Computed values

Calculations on V substituting for Nb in NbNi5 in F-43m (1 in 4) with DFT-PBEsol yield an energy of substitution of 1.13 eV.

Calculations on copper-site nickel in cubic NbCo2Cu in Fm-3m (1 in 8) with DFT-HSE06 yield an energy of substitution of 0.35 eV.

Calculations on Sb substituting for Cu in orthorhombic CuGeO3 in Pmma (1 in 8) with r2SCAN+D3(BJ)-ATM (remark: not the ground state) yield an energy of substitution of 0.16 eV.

Calculations on molybdenum-site lithium in 2H-MoTe2 in P63/mmc (1 in 8) with N12 (remark: doubtful: it includes the strain energy of another functional's geometry) yield an energy of substitution of 2.74 eV.

With MACE-MPA-0 (machine-learned potential), we obtain for titanium-site copper in corundum-type Ti2O3 (1 in 16) an energy of substitution of 3.12 eV.

With DFT-PBEsol, we obtain for tin-site antimony in hexagonal CaLaPt4Sn2 in P-6m2 (1 in 8) an energy of substitution of 0.14 eV.

With DFT-HSE06, we obtain for sulfur-site bromine (site 3 of 6) in monoclinic Hg2Zn2S3Te in Pm (1 in 12) an energy of substitution of 0.59 eV.

Calculations on selenium-site tellurium (3-fold site) in Chevrel-phase Mo3Se4 (1 in 16) with DFT-PBEsol yield an energy of substitution of 0.53 eV.

With MACE-MPA-0 (machine-learned potential), we obtain for carbon-site phosphorus (site 2 of 4) in triclinic Hf5Ti2C7 in P-1 (1 in 14) an energy of substitution of 1.03 eV.

Calculations on Ir substituting for Pt in WPt2 in Immm (1 in 18) with DFT-r2SCAN yield an energy of substitution of 0.08 eV.

Calculations on scandium-site hafnium (next to 5 Sb and 1 Te) in orthorhombic Sc4Sb3Te in Cmmm (1 in 16) with r2SCAN+SOC (remark: doubtful: it includes the strain energy of another functional's geometry) yield an energy of substitution of 1.46 eV.

With DFT-HSE06, we obtain for tungsten-site niobium (site 2 of 4) in triclinic W4Ni3 in P1 (1 in 16) an energy of substitution of -0.38 eV.

Calculations on magnesium-site titanium in post-perovskite MgGeO3 in Cmcm (1 in 6) with vdW-DF-C09 (remark: doubtful: it includes the strain energy of another functional's geometry) yield an energy of substitution of 1.50 eV.

With DFT-PBEsol, we obtain for barium-site strontium in monoclinic BaZnIn4 in P21/m (1 in 4) an energy of substitution of 0.19 eV.

Calculations on calcium-site magnesium in tetragonal SrCaNb2O6 in I-42m (1 in 4) with DFT-r2SCAN yield an energy of substitution of 2.38 eV.

Calculations on titanium-site bismuth (next to 2 C and 4 N) in orthorhombic TiHfCN in Pmm2 (1 in 8) with MACE-MPA-0 (machine-learned potential) yield an energy of substitution of 6.99 eV.